Computed values

Within r2SCAN, MgPd3Cu2 (P-3m1) (+4.5% biaxial strain in the (10-10) plane, other dimensions held) is found to have a reflectivity R(λ = 589 nm) of 61.36 %, an index of refraction at 589 nm of 2.207, an optical constant k at λ = 589 nm of 3.544, an index of refraction at 193 nm of 0.985 and an optical constant k at λ = 193 nm of 1.284. Within PBEsol, Ag3Nb (P4/nmm, No. 129) (-1.5% uniaxial strain along [001], other dimensions held) is found to have a reflectivity R(λ = 589 nm) of 66.83 %, an index of refraction at 589 nm of 2.174, an optical constant k at λ = 589 nm of 4.018, an index of refraction at 193 nm of 0.987 and an optical constant k at λ = 193 nm of 1.814. Within MN12-L, IrNb (P4/mmm, No. 123) (+2% uniaxial strain along [001]) is found to have a reflectivity R(λ = 589 nm) of 54.94 %, an index of refraction at 589 nm of 4.275, an optical constant k at λ = 589 nm of 3.182, an index of refraction at 193 nm of 1.274 and an optical constant k at λ = 193 nm of 2.804. KCO2H (Cmcm, No. 63) (-1% biaxial strain in the (100) plane) was studied in r2SCANh, where its reflectivity R(λ = 589 nm) equals 4.304 %, its index of refraction at 589 nm equals 1.524, its optical constant k at λ = 589 nm equals 0.000, its index of refraction at 193 nm equals 1.775 and its optical constant k at λ = 193 nm equals 0.009. Within r2SCAN, ZnTa2 (Fmmm, No. 69) is found to have a reflectivity R(λ = 589 nm) of 51.69 %, an index of refraction at 589 nm of 2.911, an optical constant k at λ = 589 nm of 2.968, an index of refraction at 193 nm of 1.523 and an optical constant k at λ = 193 nm of 2.359. Within HSE06, germanium-III (+1.5% biaxial strain in the (100) plane) is found to have a reflectivity R(λ = 589 nm) of 55.92 %, an index of refraction at 589 nm of 6.078, an optical constant k at λ = 589 nm of 2.248, an index of refraction at 193 nm of 0.999 and an optical constant k at λ = 193 nm of 2.622. In the lab, unstrained Ge (diamond, Fd-3m) shows a refractive index of 4 (300 K). Within PBEsol, Al4Nb2Zr (I4/mmm, No. 139) is found to have a reflectivity R(λ = 589 nm) of 50.88 %, an index of refraction at 589 nm of 3.542, an optical constant k at λ = 589 nm of 2.866, an index of refraction at 193 nm of 1.709 and an optical constant k at λ = 193 nm of 2.769. Within r2SCAN, Ge2Sn2STe3 (P4/mmm, No. 123) is found to have a reflectivity R(λ = 589 nm) of 70.59 %, an index of refraction at 589 nm of 3.870, an optical constant k at λ = 589 nm of 5.378, an index of refraction at 193 nm of 1.294 and an optical constant k at λ = 193 nm of 1.423. Within PBEsol, AlGa3NAs3 (R3m, No. 160) is found to have a reflectivity R(λ = 589 nm) of 33.21 %, an index of refraction at 589 nm of 3.642, an optical constant k at λ = 589 nm of 0.511, an index of refraction at 193 nm of 1.416 and an optical constant k at λ = 193 nm of 2.550. D022 vanadium trialuminide (I4/mmm, No. 139) was studied in PBEsol, where its reflectivity R(λ = 589 nm) equals 54.29 %, its index of refraction at 589 nm equals 5.063, its optical constant k at λ = 589 nm equals 2.747, its index of refraction at 193 nm equals 0.813 and its optical constant k at λ = 193 nm equals 3.066. Within PBEsol, MnMg7O8 (P4/mmm, No. 123) (-1% uniaxial strain along [110]) is found to have a reflectivity R(λ = 589 nm) of 9.227 %, an index of refraction at 589 nm of 1.873, an optical constant k at λ = 589 nm of 0.003, an index of refraction at 193 nm of 2.005 and an optical constant k at λ = 193 nm of 0.489. Pt2Si3 (P63/mmc, No. 194) (-0.5% uniaxial strain along [11-20]) was studied in PBEsol, where its reflectivity R(λ = 589 nm) equals 47.81 %, its index of refraction at 589 nm equals 2.989, its optical constant k at λ = 589 nm equals 2.645, its index of refraction at 193 nm equals 2.122 and its optical constant k at λ = 193 nm equals 2.049. Within PBEsol, FeTi4C2N3 (R3m, No. 160) is found to have a reflectivity R(λ = 589 nm) of 49.65 %, an index of refraction at 589 nm of 3.445, an optical constant k at λ = 589 nm of 2.759, an index of refraction at 193 nm of 1.921 and an optical constant k at λ = 193 nm of 2.112. Within rev-vdW-DF2, Zr2Ti2S7Se (P3m1, No. 156) is found to have a reflectivity R(λ = 589 nm) of 44.58 %, an index of refraction at 589 nm of 3.003, an optical constant k at λ = 589 nm of 2.377, an index of refraction at 193 nm of 1.468 and an optical constant k at λ = 193 nm of 1.910. Within rev-vdW-DF2, BaO4 (P2/m) (remark: doubtful: the cell isn't fully relaxed) is found to have a reflectivity R(λ = 589 nm) of 4.995 %, an index of refraction at 589 nm of 0.637, an optical constant k at λ = 589 nm of 0.052, an index of refraction at 193 nm of 1.638 and an optical constant k at λ = 193 nm of 0.549. PdLa2BaO5 (P4/mbm, No. 127) was studied in r2SCAN, where its reflectivity R(λ = 589 nm) equals 17.43 %, its index of refraction at 589 nm equals 2.433, its optical constant k at λ = 589 nm equals 0.000, its index of refraction at 193 nm equals 1.965 and its optical constant k at λ = 193 nm equals 0.986.